Q: What does PBE give for a neutral missing rhodium atom (v_Rh) in tetragonal Ti2Ru3RhAl2 [No. 119] (supercell size: 32 atoms, reference: pure elements)?
A: The formation energy E_f is 2.80 eV.

Task: estimate the r2SCAN+D3(BJ)-ATM result for trigonal TiPtSe4 [No. 164].
Answer: DOS within ~0.4 eV of EF 0.252 states/eV per atom

Task: estimate the r2SCAN result for orthorhombic CaMgSi(010) [No. 62] (film thickness 8.8 Å).
Answer: E_vac − E_CBM 2.90 eV

Task: estimate the r2SCAN result for a neutral missing iridium atom (v_Ir) (site 2 of 2) in orthorhombic IrO2 [No. 65] ((110) biaxial strain ε = +1%, 24-atom cell, O-rich limit) (remark: doubtful: it includes the strain energy of another functional's geometry).
Answer: formation energy E_f 1.56 eV

Q: What does LDA give for a freestanding sheet of trigonal HfTe2 [No. 164] (1 monolayer)?
A: The vacuum work function is 4.99 eV.

Q: What does PBEsol give for a zirconium atom occupying a niobium lattice site (Zr_Nb) in tetragonal NbRh [No. 123] (1-in-16 replacement) (remark: doubtful)?
A: The substitutional energy is -0.44 eV.

Q: What does PBEsol give for an antimony atom occupying a tellurium lattice site (Sb_Te) (site 1 of 2) in monoclinic Pb5SSe2Te2 [No. 8] (1-in-6 replacement)?
A: The substitutional energy is 1.37 eV.

Q: What does revPBE give for monoclinic PtFeCo3Ni3 [No. 12]?
A: The DOS within ~0.4 eV of EF is 1.034 states/eV per atom, the spin polarization near the Fermi level is -60.58 % and the maximum local spin moment is 2.868 μ_B.

Task: estimate the r2SCAN+D3(BJ) result for tetragonal Sc2S2Se(100) [No. 119] (film thickness 3.8 Å) (remark: doubtful: it includes the strain energy of another functional's geometry).
Answer: surface formation energy 0.66 J m-2

Q: What does PBEsol give for the (010) surface of In4P3As [Cm] (6.3 Å film)?
A: The surface formation energy is 0.63 J m-2.

Task: estimate the r2SCAN+rVV10 result for monoclinic NbMoAs4(100) [No. 12] (film thickness 12.6 Å).
Answer: DOS within ~0.2 eV of EF 0.424 states/eV per atom

Task: estimate the PBEsol+D3(BJ) result for a silicon atom occupying an aluminum lattice site (Si_Al) in trigonal Ga2AlP2As [No. 156] (1-in-4 replacement) (remark: doubtful).
Answer: substitutional energy 1.37 eV

Q: What does PET-MAD-S 1.6 (machine-learned potential) give for In substituting for Cd in Cd3ZnS4 [P-43m] (1 in 12)?
A: The substitutional energy is 0.48 eV.

Task: estimate the PW91 result for t-ZrO2(100) (film thickness 9.0 Å).
Answer: calculated lowest direct band-gap energy E_dir 3.056 eV
In experiments on ZrO2 (tetragonal, P42/nmc), the smallest direct gap is 5.87 eV (film, nanostructure, 5 nm layers in Al2O3 nanolaminate, Al2O3 absorption subtracted, optical transmission and reflection).

Task: estimate the TPSS result for Cs substituting for Ag in rock-salt AgCl [Fm-3m] (1 in 16) (remark: doubtful: it includes the strain energy of another functional's geometry).
Answer: substitutional energy -3.29 eV

Task: estimate the PET-MAD-S 1.6 (machine-learned potential) result for the (11-20) surface of CdCaAsCl [P-6m2] (9.3 Å film).
Answer: surface formation energy 0.25 J m-2